magnesium manganese tantalum oxide Mg2MnTaO6 (P1, triclinic) by r²SCAN+U → rms vibrational amplitude of Ta in the a direction at 298 K 0.055 Å, rms displacement of Ta along the b axis at 298 K 0.054 Å, u_rms,∥c(Ta, 298 K) 0.054 Å, rms vibrational amplitude of O in the a direction at 298 K 0.070 Å, rms displacement of O along the b axis at 298 K 0.069 Å, u_rms,∥c(O, 298 K) 0.071 Å
AgCd2GaSe2S2 (Cm, monoclinic) by r²SCAN+rVV10 → rms vibrational amplitude of Ag in the a direction at 298 K 0.202 Å, rms displacement of Ag along the b axis at 298 K 0.209 Å, u_rms,∥c(Ag, 298 K) 0.188 Å, rms vibrational amplitude of Cd in the a direction at 298 K 0.161 Å, rms displacement of Cd along the b axis at 298 K 0.158 Å, u_rms,∥c(Cd, 298 K) 0.170 Å
Ag2SiTe3 (Cc) by r²SCAN+rVV10 → rms vibrational amplitude of Ag in the a direction at 298 K 0.222 Å, rms displacement of Ag along the b axis at 298 K 0.186 Å, u_rms,∥c(Ag, 298 K) 0.207 Å, rms vibrational amplitude of Si in the a direction at 298 K 0.124 Å, rms displacement of Si along the b axis at 298 K 0.117 Å, u_rms,∥c(Si, 298 K) 0.121 Å
Sr2GeO4 (Ama2, orthorhombic) by r²SCAN → rms vibrational amplitude of O in the a direction at 298 K 0.108 Å, rms displacement of O along the b axis at 298 K 0.127 Å, u_rms,∥c(O, 298 K) 0.103 Å
cobalt iron tantalum oxide CoFeTa4O12 (Cmmm, orthorhombic) by r²SCAN+U → rms vibrational amplitude of Ta in the a direction at 298 K 0.076 Å, rms displacement of Ta along the b axis at 298 K 0.074 Å, u_rms,∥c(Ta, 298 K) 0.065 Å, rms vibrational amplitude of O in the a direction at 298 K 0.079 Å, rms displacement of O along the b axis at 298 K 0.078 Å, u_rms,∥c(O, 298 K) 0.071 Å
SrPdWO6 (P312) by r²SCAN → u_rms,∥c(Sr, 298 K) 0.079 Å, rms vibrational amplitude of strontium in a direction perpendicular to c at 298 K 0.100 Å, u_rms,∥c(Pd, 298 K) 0.079 Å, rms vibrational amplitude of palladium in a direction perpendicular to c at 298 K 0.064 Å, u_rms,∥c(W, 298 K) 0.085 Å, rms vibrational amplitude of tungsten in a direction perpendicular to c at 298 K 0.067 Å
magnesium zinc tin arsenide MgZnSn2As4 (I-4, tetragonal) by r²SCAN+rVV10 → u_rms,∥c(Mg, 298 K) 0.118 Å, rms vibrational amplitude of magnesium in a direction perpendicular to c at 298 K 0.117 Å, u_rms,∥c(Zn, 298 K) 0.118 Å, rms vibrational amplitude of zinc in a direction perpendicular to c at 298 K 0.118 Å, u_rms,∥c(Sn, 298 K) 0.098 Å, rms vibrational amplitude of tin in a direction perpendicular to c at 298 K 0.103 Å
Ag2MgSiSe3S (Cm, monoclinic) by r²SCAN → rms vibrational amplitude of S in the a direction at 298 K 0.109 Å, rms displacement of S along the b axis at 298 K 0.143 Å, u_rms,∥c(S, 298 K) 0.112 Å